crystal & case & method & remark & thermodynamic transition level ε(+6/+5) relative to the valence band maximum of amorphous InGaZnO$_4$ [eV] \\
\hline
C on O's site near the interface of amorphous SiO2 on amorphous InGaZnO4 & 1.7 Å into the amorphous InGaZnO4 from interface 1 & TASK & one site in one model; one charge is only metastable; the glass itself may hold the carrier; includes a wider rearrangement of the stack; an unsure charge correction; its depth differs with its charge; the same calculation in HSE06 missed its lab check & 2.82 \\